Computed values

Calculations on Pd₆Ge₂Si [P6̄] with r²SCAN yield a DOS near E_F (about ±0.2 eV) of 0.203 states/eV per atom.

Calculations on Ti₂PtPdSi₄ [Pm] (at 5 GPa) with revTPSS yield a DOS near E_F (about ±0.2 eV) of 0.403 states/eV per atom.

With GGA-PBE, we obtain for V₂S₅ [I4/mmm] (at 1.5 GPa) a DOS near E_F (about ±0.2 eV) of 0.648 states/eV per atom and an enthalpy difference with respect to the Cmmm structure of 120.8 meV per atom.

Calculations on Ta₂ZnSn [Pmmm] (biaxially strained by -0.8% in the (001) plane) with GGA-PBE yield a DOS near E_F (about ±0.2 eV) of 0.536 states/eV per atom, an elastic strain energy of 2.343 meV per atom and an average in-plane stress (σ_xx + σ_yy)/2 (tensile > 0) of -2.559 GPa.